Calculated properties

Calculations on TiSi<sub>2</sub> (titanium disilicide) [Fddd, no. 70] (structure type C54, axis convention c > a > b, tensile axis [100], other σ<sub>ij</sub> = 0) with DFT-r2SCAN yield a distance between the Ti-Si neighbours that the load stretches most (at 10% tensile strain) of 3.095 Å, a distance between the Ti-Si neighbours that the load stretches most (at 11.2% tensile strain) of 3.160 Å, a distance between the Ti-Si neighbours that the load stretches most (at 11.6% tensile strain) of 3.181 Å, a distance between the Ti-Si neighbours that the load stretches most (at 11.9% tensile strain) of 3.203 Å, a distance between the Ti-Si neighbours that the load stretches most (at 12.2% tensile strain) of 3.226 Å and a distance between the Ti-Si neighbours that the load stretches most (at 12.5% tensile strain) of 3.279 Å.